r2SCAN+rVV10 run on silver plumbite (Ag2PbO2) in C2/c finished: ρ = 8.85 g/cm3, E_hull (compound itself excluded from the hull) = 1 meV per atom, cohesive energy per atom = 3.67 eV per atom
r2SCAN run on TlVWO6 in Ima2 finished: ρ = 6.68 g/cm3, E_hull (compound itself excluded from the hull) = 6 meV per atom, cohesive energy per atom = 5.73 eV per atom
r2SCAN+rVV10 run on Tl2BrCl in Amm2 finished: ρ = 6.99 g/cm3, E_hull (compound itself excluded from the hull) = 20 meV per atom, cohesive energy per atom = 2.94 eV per atom
r2SCAN run on Li6Mn2O5 in Immm finished: ρ = 3.13 g/cm3, E_hull (compound itself excluded from the hull) = 31 meV per atom, cohesive energy per atom = 4.26 eV per atom